Within r2SCAN + SOC, mobile holes (h⁺) in In₂O(AsO₄) [P-1] is found to have a Seebeck coefficient α for a doping density of 1e+18/cm³ at 900 K of 800 uV/K, a Seebeck coefficient α for a doping density of 1e+19/cm³ at 900 K of 602 uV/K, a Seebeck coefficient α for a doping density of 1e+20/cm³ at 900 K of 403 uV/K and a Seebeck coefficient α for a doping density of 1e+21/cm³ at 900 K of 204 uV/K.

t-triiron boride [I-4] was studied in r²SCAN, where its mean linear thermal expansivity at 100 K equals 4.5 ×10⁻⁶ K⁻¹, its mean linear thermal expansivity at 200 K equals 8.4 ×10⁻⁶ K⁻¹, its mean linear thermal expansivity at 300 K equals 10.0 ×10⁻⁶ K⁻¹, its mean linear thermal expansivity at 400 K equals 10.8 ×10⁻⁶ K⁻¹, its mean linear thermal expansivity at 500 K equals 11.1 ×10⁻⁶ K⁻¹ and its mean linear thermal expansivity at 700 K equals 11.5 ×10⁻⁶ K⁻¹.

Within r2SCAN + SOC, mobile holes (h⁺) in orthorhombic perovskite barium zirconium trisulfide (remark: The undoped crystal's own electrons and holes change the coefficient by 10 μV/K or more up to 10¹⁸ per cm³ at 900 K, and the second set's often at heavier doping and lower temperature too. Those values hang on the gap, and on giving electrons and holes the same relaxation time. r2SCAN usually makes a gap too narrow. HSE06 gives these bands a gap of 1.75 eV) is found to have a Seebeck coefficient α for a doping density of 1e+18/cm³ at 600 K of 762 uV/K, a Seebeck coefficient α for a doping density of 1e+19/cm³ at 600 K of 564 uV/K, a Seebeck coefficient α for a doping density of 1e+20/cm³ at 600 K of 368 uV/K and a Seebeck coefficient α for a doping density of 1e+21/cm³ at 600 K of 182 uV/K.

NbRhSn [F-43m] (T = 600 K) was studied in r²SCAN, where its median mean free path Λ of thermal energy carriers equals 33 nm, its median v_g (heat carriers) equals 2.7 km/s and its thermal-conductivity-weighted median phonon lifetime equals 10 ps.

Sr₃Ca₃TiS₈ [R-3m] was studied in r2SCAN+rVV10, where its largest phonon frequency in the Brillouin zone equals 346 1/cm, its highest LO phonon frequency at Γ equals 346 1/cm, its arithmetic mean of the phonon frequencies equals 192 1/cm, its Debye temperature from the mean phonon frequency equals 369 K, its max. phononic bandgap width equals 0 1/cm and its vibrational energy at 0 K equals 35.8 meV per atom.

La13Gd3O24 [C2] was studied in r²SCAN, where its rms vibrational amplitude of lanthanum along a single axis at T = 0 K equals 0.032 angstrom, its rms vibrational amplitude of gadolinium along a single axis at T = 0 K equals 0.031 angstrom and its rms vibrational amplitude of oxygen along a single axis at T = 0 K equals 0.060 angstrom.

LiAlAs₂O₇ [C2] was studied in r²SCAN, where its dominant Raman mode frequency equals 886 1/cm, its percent of the area under the Raman spectrum due to the strongest band equals 18, its scattering efficiency of the strongest Raman-active phonon equals 66 ×10⁻⁹ per cm per sr, its summed Raman efficiency ΣS_i (all peaks) equals 370 ×10⁻⁹ per cm per sr and its directionally averaged high-frequency permittivity equals 3.08.

Ni₅O₈ [C2/m] (T = 600 K) was studied in r2SCAN+U, where its median mean free path Λ of thermal energy carriers equals 50 nm, its median v_g (heat carriers) equals 3.9 km/s and its thermal-conductivity-weighted median phonon lifetime equals 11 ps.

AgScHfS₄ [Imma] was studied in r²SCAN, where its mean energy of the longitudinal polar phonons equals 35 meV.

Within r2SCAN+rVV10, RbDyS₂ [R-3m] (T = 600 K) is found to have a κ_L,a of 2.5 W/m-K, a LTC along the b-axis of 2.5 W/m-K and a lattice thermal conductivity along the c axis of 1.4 W/m-K.

SrAgScTe3 [P21/m] was studied in r2SCAN + SOC (remark: The undoped crystal's own electrons and holes change the coefficient by 10 μV/K or more up to 10¹⁸ per cm³ at 600 K and up to 10¹⁹ at 900 K, and the second set's often at heavier doping and lower temperature too. Those values hang on the gap, and on giving electrons and holes the same relaxation time. r2SCAN usually makes a gap too narrow. HSE06 gives these bands a gap of 0.81 eV), where its intrinsic conductivity per relaxation time σ/τ at 300 K along the least conductive axis equals 8.7e-05 ×10¹⁸ per Ω m s, its intrinsic conductivity per relaxation time σ/τ at 600 K along the least conductive axis equals 0.018 ×10¹⁸ per Ω m s and its intrinsic conductivity per relaxation time σ/τ at 900 K along the least conductive axis equals 0.13 ×10¹⁸ per Ω m s.

Within r²SCAN, half-Heusler HfCoSb [F-43m] is found to have a dominant Raman mode frequency of 180 1/cm, a percent of the area under the Raman spectrum due to the strongest band of 51, a scattering efficiency of the strongest Raman-active phonon of 2900 ×10⁻⁹ per cm per sr, a summed Raman efficiency ΣS_i (all peaks) of 5600 ×10⁻⁹ per cm per sr and a directionally averaged high-frequency permittivity of 16.28.

Within r2SCAN+U, orthorhombic neodymium ferrite (T = 300 K) is found to have a frequency ω at which the normalized cumulative κ_L reaches 50% of 63 1/cm and a frequency ω at which the normalized cumulative κ_L reaches 90% of 219 1/cm.

Within r²SCAN, MgRhIr2 [Imm2] is found to have a ħω_max of 50 meV.

BaMn(SeO₄)₂ [R-3] (T = 600 K) was studied in r2SCAN+U, where its phonon thermal conductivity (κ_ph) equals 1.1 W/m-K, its monoisotopic lattice thermal conductivity equals 1.1 W/m-K, its lattice thermal conductivity κ_L for 100 nm grains equals 1.1 W/m-K, its lattice heat diffusivity equals 0.42 mm²/s, its isochoric volumetric heat capacity equals 2.65 MJ/(m³ K) and its heat-capacity-weighted phonon–phonon linewidth in per cent of frequency equals 7.5.

CaSn₂Se₃ [Immm] was studied in r2SCAN + SOC (remark: The undoped crystal's own electrons and holes change the coefficient by 10 μV/K or more up to 10¹⁹ per cm³ at 900 K, and the second set's often at heavier doping and lower temperature too. Those values hang on the gap, and on giving electrons and holes the same relaxation time. r2SCAN usually makes a gap too narrow. HSE06 gives these bands a gap of 0.72 eV), where its undoped c-axis Seebeck coefficient at 300 K equals 202 uV/K, its undoped c-axis Seebeck coefficient at 600 K equals 125 uV/K and its undoped c-axis Seebeck coefficient at 900 K equals 83 uV/K.